## SrGeVO5 (C2/c)
r²SCAN+U results
bulk modulus: 130 GPa

## Ir2TiZrSb2 (Pm)
r2SCAN results
bulk modulus: 166 GPa

## In2AuMg3La3 (P-62m)
r2SCAN results
bulk modulus: 51 GPa

## C12H10Na2O6P2 (C2/c)
r²SCAN+rVV10 results
bulk modulus: 28 GPa

## BaCaSiO4 (P21/m)
r2SCAN results
bulk modulus: 68 GPa

## SrNb5Se8 (C2/m)
r2SCAN results
bulk modulus: 85 GPa

## H5As3O10 (P-1)
r²SCAN+rVV10 results
bulk modulus: 32 GPa

## CoTeSe (P3m1)
r²SCAN+rVV10 results
bulk modulus: 58 GPa

## Y4RuIr3 (I4/mmm)
r2SCAN results
bulk modulus: 135 GPa

## GaRh2La (Pmmn)
r2SCAN results
bulk modulus: 98 GPa

## In3Pd2IrY3 (P-62m)
r2SCAN results
bulk modulus: 100 GPa

## ZrGeTeSe3 (Cmc21)
r²SCAN+rVV10 results
bulk modulus: 29 GPa

## ordered Mg3Ga0.5Al0.5 (P4/mmm)
r2SCAN results
bulk modulus: 48 GPa

## HfSbAs (P4/nmm)
r2SCAN results
bulk modulus: 106 GPa

## AlNb6Ta (Pm-3)
r2SCAN results
bulk modulus: 175 GPa

## AgLa3SiSe7 (P63)
r2SCAN results
bulk modulus: 56 GPa